Q: What does hybrid DFT (HSE06) give for Al2Ga2P3Sb [Cm]?
A: The atomic volume is 22.4 Å^3/atom.

Task: estimate the hybrid DFT (HSE06) result for PtAuScMg [P4mm] (remark: doubtful: it includes the strain energy of another functional's geometry).
Answer: formation energy from the elements -0.97 eV atom⁻¹

Task: estimate the GFN1-xTB (tight binding) result for HgAg2Cl2Br2 [C2] (remark: doubtful: it relaxed to a cell whose proportions differ from the given one's by over 8%; without LO-TO splitting).
Answer: maximum zone-center phonon frequency (no LO-TO splitting) 220 cm⁻¹

Q: What does MACE-MPA-0 (machine-learned potential) give for Fe2BaC2 [I4/mmm] ((001) plane strained biaxially by +3%)?
A: The strain energy per atom is 24.51 meV per atom and the average in-plane stress (σ_xx + σ_yy)/2 (tensile > 0) is 9.187 GPa.

Task: estimate the DFT (r2SCAN) result for GeO2 [Ima2] (-1% strain applied along the [100] axis) (remark: without LO-TO splitting).
Answer: maximum zone-center phonon frequency (no LO-TO splitting) 1007 cm⁻¹
In experiments on unstrained GeO2 (rutile, P42/mnm), the highest zone-centre phonon is 870 cm⁻¹ (B2g Raman).

Q: What does DFT (PBEsol) give for Al4AsSb3 [Amm2] (under 1 GPa pressure)?
A: The calculated smallest valence-to-conduction band gap at the same k-point is 0.456 eV.

Task: estimate the r²SCAN+SOC result for Cu2ZnTiS2Se2 [Fmm2].
Answer: calculated smallest valence-to-conduction band gap at the same k-point 0.802 eV

Task: estimate the DFT (r2SCAN) result for Al2AgCuBr8 [C2].
Answer: total (electronic + ionic) dielectric constant 4.8